Calculated properties

When Ti(C6H6)(NH2)* dissociation into Ti(C6H6)* and NH2* on the N/Ti-terminated TiN(100) surface is calculated with r2SCAN+rVV10//rev-vdW-DF2 (remark: this method puts whole depositions too far uphill), the energy change of the surface reaction, each species adsorbed on its own is 1.43 eV.
We ran r2SCAN+rVV10//rev-vdW-DF2 on dissociation of adsorbed MoO2Cl2 into MoO2Cl* and Cl* on Si-terminated Mo5Si3(110) (remark: this method puts whole depositions too far uphill) and found that its energy change of the surface reaction, each species adsorbed on its own is -0.76 eV.
We ran optB88-vdW//rev-vdW-DF2 on N(CH3)3* + O* -> CH3N(CH2)CH3* + OH* on Mo (110) (remark: not checked against measurements) and found that its energy change of the surface reaction, each species adsorbed on its own is 0.49 eV.
When the reaction LaCp3 → C15H14La* + H* (by C-H scission; LaCp3 = tris(cyclopentadienyl)lanthanum) on bare (110) face of tungsten (1.13 nm² cell) is calculated with RPBE//r2SCAN+rVV10 (remark: not checked against measurements), the E(adsorbed products) − E(separated reactants), with the surface annealed is -1.38 eV.
We ran r2SCAN+rVV10//rev-vdW-DF2 on the reaction SiH4* → SiH3* + H* on Ni/Si-terminated NiSi(111) precovered with 1.9 (Cp) per nm² (1.54 nm² cell) (remark: not checked against measurements) and found that its energy change of the surface reaction, each species adsorbed on its own is -1.44 eV.
We ran r2SCAN on r2SCAN+rVV10 geometries on the reaction Zr-O + NH3 → Zr-NH2 + H-O of one molecule with one Zr-O bond in amorphous ZrO2 (at one 2.02 Å bond picked for a low transition state, with the attacked Zr bonded to 6 O, and the leaving O to 3 Zr at angles of 130° and 132° to the bond) (remark: the same calculation in r2SCAN+rVV10 missed its lab check on reaction energies; a learned potential made the glass; other bonds change too; the search is unsure in glasses with a metal; the attacked bond doesn't fully break) and found that its overall reaction energy from the free gas molecule and guest-free glass to the product (negative if downhill) is 0.68 eV.
We ran r2SCAN+rVV10 on the reaction Si-C + H2 → Si-H + H-C of one molecule with one Si-C bond in a-SiC:H with 42 at.% H (modeled as Si40C44H60) (at one 2.1 Å bond picked for a low product, with the attacked Si bonded to 4 C, and the leaving C to 4 Si at angles of 98°, 109° and 128° to the bond) (remark: this method missed its lab check on reaction energies; the glass is a bond-switching model) and found that its overall reaction energy from the free gas molecule and guest-free glass to the product (negative if downhill) is -0.84 eV.
We ran r2SCAN+rVV10//rev-vdW-DF2 on the reaction Ta(N(CH3)2)5* → Ta(CH3NCH2)(N(CH3)2)4* + H* on Si-terminated TaSi2(10-12) (remark: this method puts whole depositions too far uphill) and found that its energy change of the surface reaction, each species adsorbed on its own is -0.76 eV.